First-principles data

Ni2CuSn (space group Fm-3m) / DFT-r2SCAN / ε2^inter(0.5 eV) 4.8 / ε2^inter(0.75 eV) 2.9 / ε2^inter(1 eV) 7.4 / ε2^inter(1.25 eV) 12 / ε2^inter(1.5 eV) 9.7 / ε2^inter(2 eV) 9.1
CaPt2Ge (space group Cmcm) / DFT-r2SCAN / ε2^inter(3 eV) 9.9 / ε2^inter(5 eV) 6.6
Hf6AlN (space group R-3) / DFT-r2SCAN / ε2^inter(0.5 eV) 50 / ε2^inter(0.75 eV) 45 / ε2^inter(1 eV) 33 / ε2^inter(1.25 eV) 25 / ε2^inter(1.5 eV) 25 / ε2^inter(2 eV) 19
ZrCrAl6 (space group P4/mmm) / DFT-r2SCAN / ε2^inter(0.5 eV) 28 / ε2^inter(0.75 eV) 29 / ε2^inter(1 eV) 25 / ε2^inter(1.25 eV) 24 / ε2^inter(1.5 eV) 21 / ε2^inter(2 eV) 23
VIrSi (space group P-6m2) / DFT-r2SCAN / ε2^inter(3 eV) 20 / ε2^inter(5 eV) 13
CaAgAl4 (space group Cmcm) / DFT-r2SCAN / ε2^inter(3 eV) 15 / ε2^inter(5 eV) 3.8
ScGaTe2 (space group R-3m) / r²SCAN+rVV10 / ε2^inter(3 eV) 18 / ε2^inter(5 eV) 12
Fe2RhPd (space group P4/mmm) / DFT-r2SCAN / ε2^inter(0.5 eV) 25 / ε2^inter(0.75 eV) 15 / ε2^inter(1 eV) 19 / ε2^inter(1.25 eV) 18 / ε2^inter(1.5 eV) 24 / ε2^inter(2 eV) 28